HSE06 hybrid DFT run on lithium niobate-type zinc metagermanate finished: magnetic moment per atom = 0.00 Bohr magnetons per atom
r2SCAN+D3 run on (NHCl2)(Cl2) (C2/m) finished: cell volume per atom = 22.7 Å³/atom
r2SCAN+rVV10 run on Rb2K5Br7 (Immm, No. 71) finished: heat of formation = -1.94 eV per atom
r2SCAN meta-GGA run on Ra2AuP (R-3m, No. 166) finished: cell volume per atom = 39.7 Å³/atom
r2SCAN meta-GGA run on ThMnC2 (Amm2) finished: crystal density = 9.22 g/cm^3, cohesive energy per atom = 6.40 eV per atom, DOS(E_F) = 0.119 per eV per atom
HSE06 hybrid DFT run on KSrBi (P4/nmm) finished: calculated electronic band gap = 1.16 eV
r2SCAN meta-GGA run on NaVWO6 (P-1) finished: crystal density = 5.07 g/cm^3, energy relative to competing phases = 3 meV atom⁻¹, cohesive energy per atom = 5.83 eV per atom
r2SCAN meta-GGA run on Zr2OsCu2Al (P-3m1, No. 164) finished: heat of formation = -0.37 eV per atom